Calculated properties

When neutral antisite Ta on the Mo sublattice (TaMo) in Ta7Mo intermetallic (Pmmm) (32-atom cell, Mo-rich) is calculated with r2SCAN meta-GGA, the ΔEf is 0.50 eV.

We ran r2SCAN meta-GGA on a neutral vacancy on the Ir sublattice (VIr) (next to 12 Ir) in Ir7Al intermetallic (Fm-3m) (32-atom cell, Al-rich) (remark: doubtful) and found that its ΔEf is 2.20 eV.

When a neutral vacancy on the Ni sublattice (VNi) (site 1 of 2) in Y4RuNi3 intermetallic (P4/mmm) (32-atom cell, from the pure elements) is calculated with HSE06 hybrid DFT (remark: doubtful: it includes the strain energy of another functional's geometry), the ΔEf is 0.93 eV.

When neutral H in an interstitial position (H_i) in TlCdSbBr6 (P312) (27-atom cell, from the pure elements) is calculated with r2SCAN meta-GGA, the ΔEf is 1.64 eV.

We ran HSE06 hybrid DFT on neutral antisite N on the C sublattice (NC) (site 1 of 2) in Zr5C4N (Immm) (30-atom cell, from the pure elements) (remark: doubtful: it includes the strain energy of another functional's geometry) and found that its ΔEf is -1.86 eV.

When a neutral vacancy on the In sublattice (VIn) (site 3 of 3) in indium sulfide In5S7 (C2/m) (36-atom cell, S-rich) is calculated with r2SCAN meta-GGA, the ΔEf is -1.12 eV.

We ran DFT (PBEsol) on a neutral vacancy on the O sublattice (VO) (site 2 of 6) in zirconium hafnium oxide Zr3HfO8 (Pmm2) (24-atom cell, from the pure elements) and found that its ΔEf is 6.03 eV.

We ran HSE06 hybrid DFT on a neutral F vacancy (site 4 of 4) in Ge2OF4 (Cc) (28-atom cell, from the pure elements) (remark: doubtful: it includes the strain energy of another functional's geometry) and found that its ΔEf is 4.22 eV.